Computed values

GGA-PBEsol run on α-cristobalite SiO2(101) with 4.9 single silanols per nm², band of the symmetric C-H stretch of CH3 bonded to N (2 modes per cell) at the reacting site before the step O-Hf(C5H5)(NMe2)(OH)* + H2O → O-Hf(C5H5)(OH)2* + HNMe2 (earlier: HfCp(NMe2)3 binds at O-H and loses NMe2 as HNMe2, then H2O replaces the grafted group's NMe2 with OH, releasing HNMe2), 1.6 nm² cell (remark: not checked against measurements) finished: infrared intensity I⊥ (per cell, field perpendicular to the surface plane) = 70 km/mol